## trigonal TaCo2Sb2 in P-3m1, trigonal
PET-OMat-S (machine-learned potential) results
bulk modulus: 28 GPa

## cubic ordered Al0.75In0.25N in P-43m, cubic
DFT (PBEsol) results
bulk modulus: 183 GPa

## cubic YSc3P4 in Pm-3m, cubic
PET-OMAD-S (machine-learned potential) results
bulk modulus: 100 GPa

## tetragonal KHI2 in I4/mcm, tetragonal
HSE06 hybrid DFT results
bulk modulus: 9 GPa

## trigonal Sc3TiBi2P2 in P3m1, trigonal
SevenNet-l3i5 (machine-learned potential) results
bulk modulus: 80 GPa

## trigonal GaAl2PSb2 in P3m1, trigonal
DFT-LDA results
bulk modulus: 64 GPa

## hexagonal Zr4GaSnN2 in P-6m2, hexagonal
MACE-MPA-0 (machine-learned potential) results
bulk modulus: 153 GPa

## tetragonal Ca2SbBr in P4/mmm, tetragonal
DFT (PBEsol) results
bulk modulus: 36 GPa

## Be5Se2Te3 in I-4m2
DFT (PBEsol) results
bulk modulus: 67 GPa

## tetragonal BaAl2GaSi in I4mm, tetragonal
PET-MAD-S 1.6 (machine-learned potential) results
bulk modulus: 55 GPa

## tetragonal MgMoAu2 in P4/mmm, tetragonal
PET-OMat-S (machine-learned potential) results
bulk modulus: 125 GPa

## monoclinic Nb2Mo4IrGa in Pm, monoclinic
PET-OMAD-S (machine-learned potential) results
bulk modulus: 225 GPa

## tetragonal ZrPt2Cu in I4/mmm, tetragonal
DFT (PBEsol) results
bulk modulus: 215 GPa

## orthorhombic GaTaO4 (gallium orthotantalate) in Cmmm, orthorhombic
SevenNet-l3i5 (machine-learned potential) results
bulk modulus: 184 GPa

## orthorhombic La2Zn3InAl4 in Amm2, orthorhombic
r2SCAN meta-GGA results
bulk modulus: 75 GPa

## trigonal NbVW in P-3m1, trigonal
DFT (PBEsol) results
bulk modulus: 229 GPa

## trigonal Li6OTe2 in P-3m1, trigonal
SevenNet-l3i5 (machine-learned potential) results
bulk modulus: 34 GPa

## monoclinic ordered Mg0.25Zn0.5Cd0.25S0.5Se0.5 in Pm, monoclinic
DFT (PBEsol) results
bulk modulus: 62 GPa

## tetragonal NbAuAl in I4mm, tetragonal
DFT (PBEsol) results
bulk modulus: 170 GPa

## TiSiO4 in I-4m2
PBEsol+U results
bulk modulus: 210 GPa

## orthorhombic ordered Rb0.5Na0.5Mg0.25Zn0.75P in Fmm2, orthorhombic
DFT (PBEsol) results
bulk modulus: 28 GPa

## Ca2TiO4 in I4/mmm
DFT (PBEsol) results
bulk modulus: 152 GPa

## monoclinic Rb2AcYTeS3 in Pm, monoclinic
DFT (PBEsol) results
bulk modulus: 35 GPa

## tetragonal Nb2Mn in I4/mmm, tetragonal
PET-OMat-S (machine-learned potential) results
bulk modulus: 183 GPa

## tetragonal ordered HgS0.4Se0.4Te0.2 in I-4m2, tetragonal
PET-OMat-S (machine-learned potential) results
bulk modulus: 42 GPa

## hexagonal ZrNbAl4 in P6/mmm, hexagonal
SevenNet-0 (machine-learned potential) results
remark: doubtful: the cell is unstable against strain in DFT
bulk modulus: 114 GPa

## cubic LiZrIrSi in F-43m, cubic
PET-OMat-S (machine-learned potential) results
bulk modulus: 159 GPa

## orthorhombic ordered CsFe2Se1.5S0.5 in Amm2, orthorhombic
SevenNet-l3i5 (machine-learned potential) results
bulk modulus: 46 GPa

## rhombohedral ordered Mg0.2Zn0.8Se0.2Te0.8 in R3m, rhombohedral
PET-OMat-S (machine-learned potential) results
bulk modulus: 42 GPa

## Ti2NbFe2Pd in I4/mmm
DFT (PBEsol) results
bulk modulus: 203 GPa

## monoclinic Nb2W2CN3 in Pm, monoclinic
SevenNet-l3i5 (machine-learned potential) results
bulk modulus: 324 GPa

## WMo2S4Te2 in Cm
PET-OMat-S+D3(BJ) (machine-learned potential) results
bulk modulus: 60 GPa